Relaxed structures from a DFT study of an O vacancy near the interface of HfO2/SiO2 on Si(110)

They can include metastable forms and reference structures, such as a clean host or a free molecule. Learned potentials proposed many of the starting structures, and made any amorphous part.

A periodic cell (H8Hf68O259Si244, charge -2), relaxed in HSE06:
579
Lattice="10.8885 11.549 0 -10.8885 11.549 0 -0.6497 0.8591 35.8661" pbc="T T T"
Si 2.378 5.86 0.189
Si 2.381 17.414 0.197
Si -2.888 6.006 0.305
Si 1.155 7.916 0.328
Si -4.199 7.982 0.286
Si 6.693 7.984 0.281
Si -8.358 9.871 0.261
Si 2.533 9.866 0.252
Si -2.883 17.559 0.296
Si 1.157 19.469 0.339
Si -3.008 10.047 0.351
Si 7.884 10.047 0.358
Si -4.14 15.521 0.369
Si 6.746 15.517 0.37
Si -4.409 11.94 0.536
Si 6.481 11.939 0.538
Si -2.797 13.604 0.525
Si 8.092 13.603 0.533
Si -8.317 13.696 0.482
Si 2.574 13.694 0.476
Si 1.087 3.95 0.559
Si -9.671 11.783 0.576
Si 1.221 11.78 0.567
Si 1.094 15.499 0.556
Si 3.902 5.972 2.095
Si 3.903 17.522 2.103
Si -5.609 7.919 2.207
Si 5.282 7.917 2.198
Si -7.028 9.81 2.243
Si 3.864 9.808 2.231
Si -1.578 5.991 2.297
Si -0.193 7.928 2.29
Si -1.585 9.865 2.279
Si -5.56 15.627 2.284
Si 5.329 15.626 2.287
Si -1.571 17.54 2.287
Si -0.189 19.48 2.299
Si -1.583 21.415 2.289
Si -1.475 2.108 2.439
Si -5.734 11.767 2.41
Si 5.157 11.764 2.412
Si -6.984 13.739 2.395
Si -1.471 13.656 2.429
Si 3.908 13.736 2.389
Si -0.142 0.182 2.468
Si -0.22 4.067 2.463
Si -0.141 11.728 2.455
Si -0.215 15.615 2.458
Si 2.561 6 4.123
Si 2.562 17.55 4.13
Si -2.915 6.011 4.228
Si -4.305 7.908 4.188
Si 1.158 7.904 4.216
Si 6.59 7.906 4.175
Si -8.351 9.81 4.219
Si -2.928 9.823 4.217
Si 2.54 9.805 4.202
Si 7.966 9.822 4.228
Si -4.258 15.634 4.234
Si 6.63 15.632 4.24
Si -2.908 17.557 4.215
Si 1.159 19.455 4.225
Si 1.174 4.104 4.324
Si -9.675 11.748 4.332
Si -4.282 11.749 4.251
Si 1.219 11.745 4.312
Si 6.61 11.746 4.257
Si -8.38 13.721 4.283
Si -2.934 13.681 4.261
Si 2.515 13.718 4.277
Si 7.955 13.68 4.275
Si 1.18 15.65 4.319
Si 3.881 5.995 6.102
Si -5.649 7.911 6.125
Si 5.253 7.905 6.11
Si -1.568 9.823 6.147
Si 3.906 9.826 6.128
Si -5.64 15.625 6.136
Si 5.253 15.625 6.145
Si 3.882 17.543 6.11
Si -1.561 17.551 6.144
Si -1.56 2.143 6.199
Si -0.209 4.083 6.231
Si -1.571 6.005 6.159
Si -0.186 7.907 6.153
Si -6.996 9.833 6.155
Si -5.651 11.767 6.152
Si -0.205 11.755 6.16
Si 5.251 11.761 6.163
Si 10.687 11.758 6.192
Si -7 13.703 6.178
Si -1.557 13.692 6.181
Si 3.904 13.697 6.165
Si -0.198 15.63 6.226
Si -0.185 19.461 6.161
Si -1.565 21.377 6.165
Si 6.583 7.912 8.041
Si 1.188 11.757 8.026
Si -2.935 17.549 8.043
Si -2.95 6.005 8.061
Si 2.532 5.976 8.066
Si -4.333 7.91 8.069
Si 1.189 7.918 8.061
Si -2.962 9.824 8.06
Si 2.546 9.837 8.057
Si 7.953 9.832 8.096
Si -8.354 9.854 8.093
Si -9.722 11.765 8.082
Si -4.304 11.768 8.067
Si 6.602 11.77 8.083
Si -8.375 13.698 8.092
Si -2.933 13.695 8.102
Si 2.539 13.692 8.08
Si 7.972 13.696 8.135
Si -4.294 15.617 8.061
Si 1.18 15.616 8.142
Si 6.599 15.614 8.073
Si 2.536 17.54 8.073
Si 1.189 19.479 8.069
Si 1.149 4.074 8.157
Si -1.551 6.028 9.94
Si -0.24 11.741 9.856
Si -1.495 17.575 9.893
Si 3.87 5.947 10.024
Si -5.715 7.925 9.992
Si -0.189 7.929 9.962
Si 5.204 7.896 9.95
Si -1.586 9.826 9.964
Si 3.88 9.844 10.01
Si -5.688 11.768 9.965
Si 5.246 11.769 10.002
Si -7.072 13.691 10.047
Si -1.518 13.693 10
Si 3.86 13.7 10.027
Si -5.65 15.576 9.986
Si 5.251 15.607 10.002
Si 3.859 17.506 10.043
Si -0.169 19.505 9.978
Si -1.563 21.407 10.015
Si -0.19 23.307 9.975
Si -1.526 2.131 10.056
Si -0.225 4.097 10.091
Si -7.062 9.857 10.084
Si -0.196 15.642 10.063
Si 1.086 11.746 11.727
Si -4.079 15.581 11.747
Si -2.865 17.553 11.744
Si -2.92 6.055 11.818
Si 6.673 7.903 11.759
Si -4.263 11.794 11.811
Si 2.326 13.735 11.846
Si 6.801 15.589 11.784
Si -4.329 7.941 11.874
Si 1.199 7.875 11.861
Si -2.927 9.843 11.912
Si 2.472 9.85 11.922
Si 6.659 11.777 11.876
Si -2.828 13.621 11.949
Si -8.585 13.699 11.898
Si 1.198 19.455 11.896
Si 2.507 5.953 11.98
Si 8.021 9.821 11.987
Si -8.446 9.916 12.048
Si -9.907 11.757 11.978
Si 8.072 13.641 12.026
Si 2.489 17.522 11.996
Si 0.999 4.083 12.121
Si 0.989 15.638 12.119
Si -5.537 15.694 13.481
Si 5.32 15.691 13.504
Si -5.73 12.036 13.584
Si 5.107 11.987 13.6
Si -7.066 13.935 13.599
Si 3.806 13.905 13.585
Si 5.368 8.036 13.662
Si 4.044 9.924 13.681
Si -0.175 11.71 13.665
Si -1.704 17.526 13.749
Si -1.667 5.985 13.776
Si 4.055 6.047 13.777
Si -0.149 7.779 13.75
Si -5.678 8.106 13.815
Si -1.457 9.694 13.785
Si 4.002 17.582 13.825
Si -0.18 19.301 13.758
Si -6.926 10.083 13.894
Si -1.404 21.29 13.888
Si -10.953 11.686 14.043
Si -1.65 1.837 14.112
Si -0.484 3.986 14.104
Si -1.7 13.448 14.068
Si -0.513 15.541 14.112
O 1.187 11.863 14.634
H -4.947 12.289 14.796
H -2.703 17.721 14.836
H -2.618 6.208 14.902
H 5.774 12.193 14.886
O 6.287 8.383 14.976
O -4.687 8.376 15.099
O 3.273 14.318 15.123
O -7.561 14.379 15.139
O -5.226 15.562 15.14
O 0.727 19.039 15.142
O 0.737 7.804 15.168
O -2.224 9.324 15.201
O 5.602 15.525 15.164
O 3.53 5.518 15.279
O 3.709 9.63 15.278
O 3.448 17 15.295
O -2.175 20.85 15.302
O -2.631 13.026 15.386
O 8.21 13.062 15.4
O -7.211 10.325 15.514
O 0.273 4.359 15.559
O 0.153 15.728 15.634
Si -6.733 15.634 15.821
Si 4.089 15.571 15.829
Si -3.647 9.253 15.962
Si 7.237 9.253 15.95
O 6.847 10.823 16.108
O -4.038 10.816 16.152
Si 1.238 11.531 16.201
O 0.585 21.424 16.198
O 0.382 10.166 16.345
Si 1.072 19.902 16.445
Si 0.842 8.628 16.539
Si -3.242 12.152 16.629
Si 7.628 12.156 16.633
Si 3.382 9.849 16.82
O 2.66 19.902 16.793
O 2.684 11.311 16.869
Si -7.553 9.83 17.002
O 0.552 12.705 17.002
Si -0.061 4.553 17.111
O -10.222 12.508 17.059
O 2.332 8.656 17.168
Si -0.237 15.971 17.171
O -1.575 16.876 17.316
O -1.436 5.39 17.363
O -3.596 8.509 17.378
O 7.117 8.543 17.384
O -6.743 15.531 17.411
O 4.078 15.451 17.416
Si -10.199 10.907 17.497
O -4.301 13.01 17.524
O 6.538 12.97 17.543
O -2.061 11.667 17.632
O 8.793 11.692 17.646
O -0.128 8.064 17.672
O -8.567 10.8 17.779
O 0.324 19.426 17.791
O -0.324 3.158 17.856
O 1.113 5.31 17.936
O 4.494 9.834 17.983
O -0.552 14.632 18.016
O 0.954 16.671 18.009
O -6.322 9.737 18.079
Si 0.617 1.951 18.311
Si 0.5 13.478 18.391
Si -2.19 5.74 18.721
O -3.777 5.9 18.656
Si -2.264 17.372 18.671
O -3.845 17.53 18.689
O -8.829 13.928 18.942
O 1.951 13.899 18.993
O -1.823 18.934 19.022
Si -4.307 13.385 19.105
Si 6.58 13.357 19.117
O -1.858 7.306 19.23
Hf -3.959 7.943 19.191
Si -0.379 8.021 19.246
Hf 9.533 11.054 19.345
O -3.534 14.757 19.337
O 7.302 14.768 19.305
Hf -7.173 15.274 19.305
Hf 3.728 15.25 19.333
Si -0.264 19.424 19.266
Hf -3.984 19.645 19.255
Si 1.301 5.566 19.544
Si 4.315 9.396 19.547
Hf -1.712 11.151 19.483
O 4.705 7.792 19.574
O -0.043 12.543 19.634
Si 1.185 16.864 19.616
O -0.006 1.209 19.675
O -6.025 7.851 19.741
Si -6.585 9.42 19.662
O -5.818 13.624 19.738
O 2.88 5.577 19.808
O 8.047 9.664 19.816
O 5.064 13.587 19.773
O 2.766 16.965 19.791
O 0.661 7.012 19.945
O -3.085 9.635 19.891
O -0.447 9.462 19.974
O -3.562 12.19 19.955
O 7.339 12.241 20.013
O -1.84 4.939 20.082
O -1.88 16.633 20.07
O 0.498 18.266 20.098
O -0.293 20.783 20.127
O -8.06 9.674 20.202
O 2.945 9.885 20.18
O 0.631 4.381 20.406
O 5.645 9.85 20.378
O 0.519 15.709 20.538
O -5.837 16.343 20.509
O 5.064 16.381 20.508
Hf -3.849 4.552 20.729
O -5.556 10.125 20.684
Hf -3.862 16.161 20.694
O -4.081 6.718 21.045
Hf -9.194 13.054 21.029
O -4.19 18.346 21.023
Hf 1.634 13.06 21.071
O -7.818 14.525 21.117
O 3.074 14.475 21.127
Hf 4.474 6.638 21.348
Hf 7.134 10.805 21.438
O 9.235 11.217 21.456
O -1.806 11.338 21.529
Hf 4.632 18.213 21.511
Hf -3.909 10.781 21.589
O -7.633 12.036 21.742
O 3.184 12.035 21.825
Hf -0.721 4.537 21.884
Hf 4.656 13.581 21.94
Hf -6.232 13.655 21.948
Hf -0.783 16.413 21.933
O 3.064 7.956 21.993
O -10.047 11.225 21.984
O 0.748 11.201 21.981
O -4.452 14.626 22.036
O -1.249 7.537 22.116
Hf -8.338 10.012 22.148
O 6.438 14.595 22.059
O 3.233 19.521 22.14
Hf 2.498 10.004 22.151
O -1.318 18.827 22.168
Hf -0.849 20.858 22.208
Hf -0.838 9.512 22.26
O -2.699 5.009 22.506
O 5.694 11.874 22.512
O -2.865 16.607 22.526
O -3.004 20.725 22.546
O -3.045 9.241 22.613
O -5.175 12.006 22.623
O -1.412 2.782 22.663
O 1.054 2.189 22.78
O 3.395 5.576 22.771
Hf -3.026 7.126 22.805
O 1.055 13.694 22.844
O -1.373 14.598 22.772
O 3.502 17.122 22.832
Hf -3.195 18.675 22.843
O 1.014 20.297 22.93
O 0.513 5.527 22.953
O 0.981 8.812 23
O 0.676 17.1 22.965
O -5.155 7.391 23.148
O 5.584 7.374 23.115
Hf 10.212 12.344 23.152
Hf -0.749 12.513 23.242
Hf 1.78 6.964 23.418
Hf 1.882 18.533 23.482
O 3.803 9.988 23.742
O -7.093 14.441 23.699
O 3.808 14.393 23.714
Hf 7.64 14.363 23.715
Hf -3.274 14.56 23.731
O -7.039 10.046 23.772
O 8.26 12.403 23.776
O -2.637 12.644 23.829
O -1.081 10.576 23.919
O -1.013 21.984 23.859
O 6.026 16.189 24.438
Hf 5.011 11.615 24.509
O -4.887 16.25 24.466
Hf 4.066 16.298 24.524
Hf -6.859 16.386 24.494
Hf -5.967 8.498 24.612
Hf 4.875 8.457 24.624
O 6.3 10.06 24.619
Hf -5.866 11.699 24.571
O -2.5 6.664 24.75
O -4.56 10.135 24.66
O 6.103 13.345 24.735
Hf -8.945 13.833 24.696
Hf 1.952 13.813 24.726
O 3.316 7.087 24.825
O -4.806 13.445 24.816
O -2.554 18.275 24.787
O 3.392 18.681 24.902
O -10.637 12.659 24.956
O 0.209 12.731 25.02
O 2.118 4.26 25.248
O -7.715 12.332 25.242
O 3.17 12.277 25.235
Hf 8.322 10.501 25.33
O 2.129 15.789 25.265
O 0.698 6.763 25.354
Hf -2.587 10.499 25.434
O 0.721 18.325 25.378
O -2.906 3.441 25.614
O -2.921 15.099 25.677
Hf -3.707 5.397 25.984
O -4.958 7.054 26.005
O -1.189 9.153 25.968
Hf -3.729 17.002 26.047
O -5.03 18.632 26.015
O -1.148 20.735 25.979
Hf -1.069 7.28 26.121
Hf -1.058 18.863 26.127
O 8.925 11.991 26.402
O -1.97 12.011 26.455
O -6.344 9.203 26.58
O 4.504 9.222 26.6
O -5.624 11.787 26.639
O 5.295 11.778 26.591
O 3.944 16.914 26.641
O 3.913 5.404 26.652
Hf 6.47 13.828 26.698
Hf -4.409 13.903 26.744
Hf 1.785 5.656 26.777
Hf 1.802 17.19 26.788
O -9.266 13.585 26.855
O 1.646 13.572 26.883
O 7.401 9.832 27.025
Hf -10.959 12.044 26.995
Hf -0.073 12.075 27.037
O -3.49 9.845 27.126
O -6.45 14.097 27.225
O 4.436 14.074 27.173
O -2.282 6.084 27.323
O -2.277 17.68 27.349
Hf -6.4 7.303 27.421
O -9.125 10.816 27.35
O 1.74 10.815 27.363
Hf -7.615 12.341 27.39
Hf 3.283 12.308 27.375
O -4.642 15.823 27.439
O 6.277 15.758 27.378
Hf 4.456 7.336 27.472
O 0.161 4.672 27.559
O 2.441 7.53 27.602
O 0.188 16.226 27.583
O 2.469 19.054 27.616
Hf -5.166 10.191 27.911
Hf 5.766 10.19 27.878
O -0.135 7.416 27.998
O -0.119 18.979 28.003
Hf 1.117 9.029 28.269
Hf 1.154 20.572 28.263
O -0.414 1.739 28.424
Hf -6.481 15.729 28.423
Hf 4.455 15.7 28.399
O 2.466 4.536 28.457
O -0.487 10.46 28.482
O -4.021 13.14 28.5
O 6.853 13.137 28.481
O -0.399 13.319 28.464
O 2.511 16.067 28.462
O -0.459 21.997 28.473
Hf 1.043 3.029 28.661
Hf 1.081 14.582 28.697
O -5.56 8.484 28.922
O 5.379 8.497 28.929
Hf -1.105 5.656 28.979
O -6.596 11.421 29.01
O 4.322 11.41 28.982
Hf -1.083 17.221 28.987
O -5.997 17.613 29.043
O 4.958 17.581 28.995
O 2.654 13.342 29.259
O -8.257 13.367 29.252
O 8.072 11.268 29.649
O -2.628 4.611 29.732
O -2.824 11.27 29.719
O -2.602 16.164 29.729
Si -1.342 22.186 29.826
Si -1.346 10.644 29.854
Si 7.333 12.678 29.94
Si -3.564 12.689 29.967
O 0.197 4.3 30.125
O 1.754 8.954 30.073
O 0.228 15.873 30.142
O 1.767 20.503 30.077
O -6.214 14.84 30.328
O 4.699 14.806 30.313
O -1.584 9.174 30.38
O -1.618 20.722 30.355
O -1.152 6.725 30.649
Hf -5.51 7.205 30.602
Hf 5.376 7.227 30.632
Hf -6.789 12.68 30.576
Hf 4.121 12.65 30.563
O -2.545 13.733 30.633
O 8.348 13.723 30.609
O -1.14 18.284 30.659
O -0.438 11.505 30.87
O 6.05 12.427 30.879
O -4.862 12.458 30.892
O -0.461 23.049 30.864
O -3.651 7.583 30.987
O -3.647 19.118 31.023
Si -2.71 3.72 31.064
Si -2.704 15.284 31.067
Si -2.089 7.899 31.203
Si -2.085 19.455 31.209
O -6.881 8.356 31.377
O 3.995 8.385 31.377
Si 2.403 8.482 31.493
Si 2.418 20.024 31.494
O 0.436 2.301 31.682
Si 0.057 3.881 31.702
O 0.441 13.865 31.678
Si 0.064 15.445 31.713
Si -5.689 15.595 31.718
Si 5.203 15.57 31.706
O -6.026 17.146 31.708
O 4.864 17.12 31.673
O 1.791 7.045 31.92
O -4.091 15.441 31.869
O 6.798 15.411 31.879
O 1.79 18.595 31.924
O -1.495 4.061 32.104
O -7.603 11.795 32.13
O 3.302 11.768 32.12
Si -11.114 12.434 32.142
Si -0.212 12.446 32.145
O -1.489 15.625 32.107
O 1.096 4.665 32.655
O 2.007 9.511 32.66
O 1.099 16.218 32.68
O 2.039 21.057 32.664
O -1.928 8.3 32.763
O -6.459 14.678 32.834
O 4.427 14.667 32.828
O -1.897 19.878 32.76
O -1.603 12.645 32.941
O 9.276 12.644 32.943
Si -8.603 11.026 33.142
Si 2.291 11.024 33.138
O -10.041 11.748 33.115
O 0.869 11.777 33.122
Si 1.275 6.197 33.183
Si 1.28 17.755 33.194
O -0.194 6.616 33.675
O -0.188 18.176 33.686
Si -1.324 7.669 34.096
Si -1.318 19.233 34.097
O 2.251 6.414 34.48
Si -1.937 12.7 34.513
Si 8.954 12.701 34.518
Si -6.543 14.63 34.46
Si 4.349 14.625 34.455
O 2.259 17.975 34.489
O -8.152 10.943 34.711
O 2.746 10.931 34.704
O -2.478 6.889 34.912
O -2.731 11.339 34.911
O 8.164 11.338 34.921
O -2.754 14.041 34.931
O 8.138 14.042 34.94
O -8.084 14.638 34.945
O 2.807 14.633 34.94
O -2.485 18.451 34.894
H -5.75 8.809 34.961
O -0.642 8.829 34.995
H 5.149 8.814 34.951
O -5.865 13.261 35.014
O 5.026 13.257 35.014
O -5.783 15.977 34.967
O 5.109 15.972 34.963
O -0.643 20.385 35.01
O -0.515 1.256 35.239
O -0.521 12.803 35.24
H -0.504 4.632 35.286
H -0.5 16.185 35.284
